* SrLa$_2$, film with its surfaces parallel to the (110) planes, around 8 angstroms thick, outermost strontium swapped out for europium: DFT-PBEsol average nearest-neighbor distance 3.508 angstrom, distance between the outermost atomic planes 5.561 angstrom, nearest-neighbor distance between a substituted site and the rest of the film 3.835 angstrom
* HfPt2Cu, (100) film, about 8 Å thick ({110} on the underlying tetragonal axes), with Li for the outermost Cu: DFT-HSE06 electronic density of states near the Fermi level (within about 0.2 eV) 0.608 states/eV per atom
* Ag$_2$PdO$_2$ in No. 12, neutral missing oxygen atom, 35 atoms per supercell, pure elements as reference: DFT-PBEsol defect formation enthalpy ΔH$_f$ 1.49 eV
* antifluorite Mg$_2$Si, neutral missing magnesium atom, 48-atom supercell: DFT-r2SCAN mean outward relaxation of the nearest neighbours around the defect 0.106 angstrom, maximum atomic displacement in the host lattice 0.187 angstrom
* In$_2$GaP$_2$As in No. 164: BEEF-vdW electronic density of states near the Fermi level (within about 0.4 eV) 0.495 states/eV per atom
* HfMo$_{11}$Ge$_4$ in No. 9, far configuration: MS-PBEl electronic density of states near the Fermi level (within about 0.4 eV) 0.468 states/eV per atom
* Au5Sn in R32, In substituting for Au (next to 10 Au and 2 Sn), 1 in 20: optB88-vdW (remark: doubtful: it includes the strain energy of another functional's geometry) substitutional energy -0.36 eV
* Cs$_2$VCl$_4$Br$_2$ in No. 139, barium substituting for cesium, 1 of 8 replaced: vdW-DF electronic density of states near the Fermi level (within about 0.4 eV) 0.417 states/eV per atom, DOS spin polarization near E$_F$ 99.71 %, total spin moment m$_s$ of the cell 5 μ_B, largest local magnetic moment (spin contribution) 1.333 μ_B